Formula, Symmetry, Method, Effective density of states in the valence band at 300 K [cm^-3], Separation of the two highest valence bands in the VBM spin channel [eV], Energy spacing ΔE between the α- and β-spin valence-band tops [eV]
rhombohedral chromium trichloride, -, r2SCAN+U+rVV10, 3e+20, 0.05, 0.56
LiCm(CO3)2, C2/c, DFT (r2SCAN), 7.9e+19, 0.19, 0.61
Sr3Cr2O8, C2, r2SCAN+U, 2.6e+20, 0.12, 2.29
Bi2CuUS6, R3, r2SCAN+rVV10, 4.8e+20, 0.01, 0.03
Sn2TiTlCl8, P-1, r2SCAN+U+rVV10, 2e+20, 0.75, 0.71
La3BeVS7, P63, DFT (r2SCAN), 1.8e+20, 0.03, 0.30
MgCr3S6O24, R3, r2SCAN+U, 5.7e+20, 0.04, 0.59
Mn2O3F, Imma, r2SCAN+U, 2.6e+20, 0.00, 0.37
MnGdTeO6, C2/c, r2SCAN+U, 6.6e+19, 0.05, 1.62
AmRb3F8, I4/mmm, DFT (r2SCAN), 7.1e+20, 0.52, 0.66
PuZn2HgO6, P1, DFT (r2SCAN), 2.9e+20, 0.29, 0.39
CrFrF6, C2/m, r2SCAN+U, 1.6e+21, 1.25, 1.25
Ru2OF5, P3121, DFT (r2SCAN), 4.8e+20, 0.03, 0.05
PuLaH2I4, P-6m2, r2SCAN+rVV10, 8.4e+20, 0.15, 1.28
VMnO3, Cmcm, r2SCAN+U, 7.9e+20, 0.00, 2.35
Mn23FeO32, P-1, r2SCAN+U, 1.3e+20, 0.03, 0.24